compound, symmetry, system, functional, result
trigonal ordered Sn0.25Si0.25Ge0.5, P3m1, "As dopant on a Ge site (As(Ge)) (next to 1 Ge and 3 Sn), 1 in every 18 substituted", GGA-PBEsol, a-axis lattice constant 4.110 Å; c lattice constant 6.804 Å; mean distance between the dopant and its 4 nearest neighbours 2.599 Å; atomic volume change ΔΩ/Ω0 0.221 %
rhombohedral ordered Cd0.75Hg0.25Te, R3m, "P dopant on a Te site (P(Te)) (site 1 of 4), 1 in every 16 substituted", SevenNet-l3i5 (machine-learned potential), ΔE_sub 0.9 eV